DFT results

bare ruthenium(0001), reaction Cu(hfac)2 → C10HCuF12O4* + H* (by C-H scission; Cu(hfac)2 = bis(hexafluoroacetylacetonato)copper), 1.57 nm² cell, gas at 10 Pa by transition-state theory on optB88-vdW//r²SCAN+rVV10 (remark: r2SCAN+rVV10 missed its lab check on sticking probabilities; assumes that the H is carried off; crowded by its periodic images; the adsorbed molecule has a nearly broken bond) => log10 of the net rate per site in s⁻¹, ignoring competing reactions (150 °C) -3.3, log10 of the net rate per site in s⁻¹, ignoring competing reactions (250 °C) -0.1, log10 of the net rate per site in s⁻¹, ignoring competing reactions (350 °C) 2.1, log10 of the net rate per site in s⁻¹, ignoring competing reactions (450 °C) 3.5
bare W(110), WF6 adsorbed on a full inhibitor layer of bis(dimethylamino)dimethylsilane (bound by SiMe2(NMe2)2 → SiC4H12N* + C2H6N*; 1.3 per nm²), less one molecule per cell,, 1.48 nm² cell, gas at 10 Pa by transition-state theory on optB88-vdW//r²SCAN+rVV10 (remark: not checked against measurements; with estimated vibrations) => log10 of the equilibrium fractional coverage by the intact molecule, ignoring reactions (400 °C) 0.0
OH-passivated 4H-SiC(0001) (one Si–OH bond per topmost Si), reaction O-H* + RuCp2 → O-Ru(C5H5)* + CpH (RuCp2 = bis(cyclopentadienyl)ruthenium), 0.98 nm² cell, gas at 10 Pa by transition-state theory on r²SCAN+rVV10 (remark: not checked against measurements; on the hexagonally stacked one of this polytype's two terraces) => Arrhenius activation energy of desorption of the gaseous product (250 °C) 0.27 eV, log10 of the prefactor of desorption of the gaseous product in s⁻¹ (250 °C) 15.5, log10 of the rate constant of desorption of the gaseous product in s⁻¹ (250 °C) 12.9
amorphous Ta2O5 with 4.7 OH/nm² after Ru(chd)(CO)3 → Ru(chd)(CO)2* + CO, reaction Ru(chd)(CO)2* + H2 → RuH(CO)2(chd·H)* (and then RuC8H10O2 leaves to the gas), 1.27 nm² cell, gas at 10 Pa by transition-state theory on r²SCAN+rVV10 (remark: not checked against measurements; a higher saddle may lie on the way; a lower path may exist; one patch of a glass that a learned potential made; the precursor's own reaction is doubtful; the saddle may be that of another motion; the slab has a lower form) => log10 of the prefactor of the reaction from the adsorbed state in s⁻¹ (250 °C) 11.5, log10 of the rate constant of the reaction from the adsorbed state in s⁻¹ (250 °C) 3.7
bare TiN(100) surface, reaction [C4H10O3P]* + Mo(CO)6 → [C4H10O3P]Mo(CO)5* + CO at a full inhibitor layer of butylphosphonic acid (bound by BuPO3H2 → PC4H10O3* + ½ H2; 5.6 per nm²), less one molecule per cell,, 1.78 nm² cell, gas at 10 Pa by transition-state theory on rev-vdW-DF2//r²SCAN+rVV10 (remark: not checked against measurements; from a constrained structure, not a true saddle; with estimated vibrations) => log10 of the reaction probability per collision (250 °C) -41.5
amorphous MoO3 with an OH density of 4.1 nm⁻², as a model of native Mo oxide, reaction O-[C4H12NSi]* + MoO2Cl2 → O-MoOCl2(O[C4H12NSi])* at a full inhibitor layer of bis(dimethylamino)dimethylsilane (bound by SiMe2(NMe2)2 + H* → SiC4H12N* + C2H7N; 2.0 per nm²), 1.46 nm² cell by rev-vdW-DF2//r²SCAN+rVV10 (remark: not checked against measurements; one patch of a glass that a learned potential made) => transition-state energy (relative to the separated reactants) 0.97 eV, activation barrier (from the adsorbed state) 1.59 eV, reaction energy (from the separated reactants to the adsorbed products) -0.41 eV
β-Si3N4(0001) functionalized with Si-H (6.0 nm⁻²) and NH (6.0 nm⁻²), reaction N-H* + HfCp(NMe2)3 → N-Hf(C5H5)(NMe2)2* + HNMe2 (HfCp(NMe2)3 = (cyclopentadienyl)tris(dimethylamido)hafnium), 1.50 nm² cell, gas at 10 Pa by transition-state theory on optB88-vdW//r²SCAN+rVV10 (remark: r2SCAN+rVV10 missed its lab check on sticking probabilities) => Arrhenius activation energy of the reaction from the adsorbed state (250 °C) 1.64 eV, log10 of the rate constant of the reaction from the adsorbed state in s⁻¹ (250 °C) -6.5, log10 of the reverse rate constant in s⁻¹ (250 °C) 9.2, log10 of the reaction probability per collision (250 °C) -17.2
amorphous HfO2 surface with 6.7 F atoms per nm², MoCl5 adsorbed on a full inhibitor layer of (dimethylamino)trimethylsilane (bound by SiMe3(NMe2) + F* → C2H6N* + SiC3H9F; 2.5 per nm²), 1.19 nm² cell, gas at 10 Pa by transition-state theory on HSE06-D3(BJ)//r²SCAN+rVV10 (remark: not checked against measurements; one patch of a glass that a learned potential made; the slab has a lower form; with estimated vibrations) => log10 of the equilibrium fractional coverage by the intact molecule, ignoring reactions (400 °C) -4.4
Si0.5Ge0.5(100)-(2×1), with one H on each dimer atom, reaction Ge-H* + MoOCl4 → Ge-MoOCl3* + HCl, 1.22 nm² cell, gas at 10 Pa by transition-state theory on r²SCAN+rVV10 (remark: not checked against measurements; one random arrangement of the alloy; with estimated vibrations) => Arrhenius activation energy of desorption of the gaseous product (250 °C) 0.17 eV, log10 of the prefactor of desorption of the gaseous product in s⁻¹ (250 °C) 13.9, log10 of the rate constant of desorption of the gaseous product in s⁻¹ (250 °C) 12.3
amorphous WO3 slab with a surface OH density of 4.1 per nm², modeling the native oxide on tungsten, MoO2Cl2 adsorbed on a full inhibitor layer of trimethoxy(propyl)silane (bound by Si(nPr)(OMe)3 + H* → SiC5H13O2* + CH4O; 2.0 per nm²), less one molecule per cell,, 1.46 nm² cell by transition-state theory on optB88-vdW//r²SCAN+rVV10 (remark: not checked against measurements; one patch of a glass that a learned potential made; with estimated vibrations) => Arrhenius activation energy of molecular desorption (400 °C) 0.88 eV, log10 of the rate constant of molecular desorption in s⁻¹ (250 °C) 9.4, log10 of the rate constant of molecular desorption in s⁻¹ (400 °C) 11.3, log10 of the rate constant of molecular desorption in s⁻¹ (550 °C) 12.5
disordered RuO2 layer on Ru(0001), with 3.8 OH per nm² (a model of ruthenium's native oxide), reaction MoCl5 → MoCl4* + Cl* at a full inhibitor layer of 3-hexyne (bound by hexyne → C6H10*; 0.6 per nm²), 1.57 nm² cell by r²SCAN+rVV10 (remark: not checked against measurements; from a constrained structure, not a true saddle; its electronic state is in doubt; one patch of a glass that a learned potential made) => activation barrier (from the adsorbed state) 0.25 eV
α-cristobalite SiO2(101) with 4.9 Si-H per nm², methoxo(methyl)bis(methylcyclopentadienyl)hafnium adsorbed, 1.63 nm² cell by rev-vdW-DF2//r²SCAN+rVV10 (remark: not checked against measurements) => molecular adsorption energy (negative if bound) -0.56 eV
amorphous Al2O3 surface with an OH density of 7.2 nm⁻², reaction [C8H11O2Si]* + Mo(CO)6 → [C8H11O2Si]Mo(CO)5* + CO at a full inhibitor layer of trimethoxy(phenyl)silane (bound by SiPh(OMe)3 + H* → SiC8H11O2* + CH4O; 1.8 per nm²), less one molecule per cell,, 1.11 nm² cell, gas at 10 Pa by transition-state theory on ωB97M-V//r²SCAN+rVV10 (remark: not checked against measurements; one patch of a glass that a learned potential made; the slab has a lower form; with estimated vibrations) => log10 of the net rate per site in s⁻¹, ignoring competing reactions (150 °C) -7.8, log10 of the net rate per site in s⁻¹, ignoring competing reactions (250 °C) -6.5, log10 of the net rate per site in s⁻¹, ignoring competing reactions (350 °C) -5.5
hydroxylated monoclinic ZrO2(-111), with 4.5 bridging OH per nm², carrying the product of O-H* + MoO2(acac)2 → O-MoO2(acac)* + Hacac, reaction MoO2(acac)* + H2 → (MoO2(acac)·H2)* (with its H-H bond parted), 1.33 nm² cell by HSE06-D3(BJ)//r²SCAN+rVV10 (remark: not checked against measurements; its electronic state is in doubt) => reaction energy (from the separated reactants to the adsorbed products) -0.52 eV
OH-covered wurtzite CoO(0001) (5.7 bridging OH/nm²) as a model for the native oxide on Co, reaction O-H* + Hf(NMe2)4 → O-Hf(NMe2)3* + HNMe2 (Hf(NMe2)4 = tetrakis(dimethylamido)hafnium) at a full inhibitor layer of 3-hexyne (bound by hexyne + H* → C6H11*; 2.8 per nm²), 1.40 nm² cell, gas at 10 Pa by transition-state theory on optB88-vdW//r²SCAN+rVV10 (remark: not checked against measurements; from a constrained structure, not a true saddle; this method nearly closes the oxide's gap; with estimated vibrations) => log10 of the rate constant of the reaction from the adsorbed state in s⁻¹ (250 °C) -29.4
bare molybdenum(110), reaction MoF6 → MoF4* + F* + F* at a full inhibitor layer of aniline (bound by aniline → C6H6N* + ½ H2; 2.6 per nm²), 1.54 nm² cell, gas at 10 Pa by transition-state theory on r²SCAN+rVV10 (remark: not checked against measurements; each molecule is taken to wait as the bound ion; the adsorbed precursor is ionized, so this holds only at about one per cell; the inhibitors move aside, over an unknown barrier; with estimated vibrations) => Arrhenius activation energy of the reaction from the adsorbed state (400 °C) 0.85 eV, log10 of the prefactor of the reaction from the adsorbed state in s⁻¹ (400 °C) 12.3, log10 of the rate constant of the reaction from the adsorbed state in s⁻¹ (400 °C) 6.0, log10 of the forward rate per site in s⁻¹, ignoring the reverse reaction (400 °C) 4.1
(0001)-oriented hexagonal La2O3 with a hydroxyl-terminated surface carrying 10.0 OH sites per nm², tricarbonyl(trimethylenemethane)ruthenium adsorbed on a full inhibitor layer of aniline (bound by aniline + OH* → C6H6N* + H2O; 3.3 per nm²), less one molecule per cell,, 1.20 nm² cell by transition-state theory on ωB97M-V//r²SCAN+rVV10 (remark: not checked against measurements; the slab has a lower form; the surface has many forms, and lower ones may exist; with estimated vibrations) => Arrhenius activation energy of molecular desorption (250 °C) 0.81 eV, log10 of the rate constant of molecular desorption in s⁻¹ (150 °C) 7.9, log10 of the rate constant of molecular desorption in s⁻¹ (250 °C) 9.8, log10 of the rate constant of molecular desorption in s⁻¹ (350 °C) 11.0
distorted cubic TaN(100), bare, reaction [C5H4N]* + HfCl4 → Cl* + [C5H4N]HfCl3* at a full inhibitor layer of pyridine (bound by pyridine → C5H4N* + ½ H2; 5.2 per nm²), 1.54 nm² cell by r²SCAN+rVV10 (remark: not checked against measurements; from a constrained structure, not a true saddle; its electronic state is in doubt; the ideal slab's distortion is peculiar to this cell; the reference layer relaxed to a lower form) => activation barrier (from the adsorbed state) 3.89 eV
bare copper(111), reaction Ta(NtBu)(NMe2)3 → C10H26N4Ta* + H* (by C-H scission; Ta(NtBu)(NMe2)3 = (tert-butylimido)tris(dimethylamido)tantalum), 1.48 nm² cell by r²SCAN+rVV10 (remark: not checked against measurements) => reaction energy (from the separated reactants to the adsorbed products, with the surface annealed) -1.63 eV
amorphous TiO2 with an OH density of 4.1 nm⁻² and an adsorbed O-Mo(CO)3(cht·H)* left by O-H* + Mo(cht)(CO)3, reaction Mo(CO)3(cht·H)* + H2 → MoH(CO)3* + cht·H2, 1.46 nm² cell, gas at 10 Pa by transition-state theory on optB88-vdW//r²SCAN+rVV10 (remark: not checked against measurements; one patch of a glass that a learned potential made; with estimated vibrations) => log10 of the rate constant of the reaction from the adsorbed state in s⁻¹ (250 °C) 1.2